Computed values

[DD-PBE0 on HSE06 geometries] zinc-blende Si₀.₅Ge₀.₅, hydrogen in an interstitial position (Hᵢ), an ordered alloy, charge 0, spin 1/2, about C3v symmetry, nucleus: Si with 1 H at 1.58 Å and 4 Ge at 2.39 to 2.75 Å, 2.75 Å from the atom with the most spin (remark: this charge is never the stable one; probably depends on the cell's size; sensitive to the k-mesh): integrated spin magnetization in the atom's Voronoi volume = 0.027 electrons
[PBEsol on HSE06 geometries] diamond cubic silicon in Fd-3m, fluorine-gold pair (Fᵢ–Au_Si), charge 0, spin 1, about Cs symmetry, nucleus: F with 1 Si at 1.62 Å, part of the defect, 3.01 Å from the atom with the most spin (remark: the ground state is unsure): integrated spin magnetization in the atom's Voronoi volume = 0.018 electrons
[r²SCAN on HSE06 geometries] 4H-SiC in P63mc, Fe on Si's site, 4H polytype, charge +1, spin 3/2, on the hexagonal site of Si, about C3v symmetry, nucleus: Si with 4 C at 1.87 to 1.91 Å, 3.09 Å from the atom with the most spin, mean of 6 alike (remark: the ground state is unsure): integrated spin magnetization in the atom's Voronoi volume = 0.013 electrons
[r²SCAN on HSE06 geometries] monoclinic HfO2 in P21/c, C on O's site next to interstitial H, charge 0, spin 1/2, on the O site with 3 Hf at a mean 2.08 Å, about C1 symmetry, nucleus: C with 1 H at 1.10 Å and 3 Hf at 2.18 to 2.30 Å, part of the defect and with the most spin (remark: this charge is never the stable one): integrated spin magnetization in the atom's Voronoi volume = 0.684 electrons
[HSE06] beta-silicon nitride in P6₃/m, interstitial nitrogen (Nᵢ), charge 0, spin 1/2, about Cs symmetry, nucleus: Si with 4 N at 1.72 to 1.74 Å, 4.25 Å from the atom with the most spin, mean of 2 alike: integrated spin magnetization in the atom's Voronoi volume = 0.003 electrons, site-projected net spin of s character (PAW sphere) = 0.001 electrons, PAW-sphere p spin population of the atom = 0.002 electrons
[r²SCAN on HSE06 geometries] alpha-quartz SiO2 in P3221, Cu on Si's site, charge 0, spin 3/2, about C2 symmetry, nucleus: Cu with 4 O at 1.78 to 1.79 Å, part of the defect and with the most spin: integrated spin magnetization in the atom's Voronoi volume = 1.151 electrons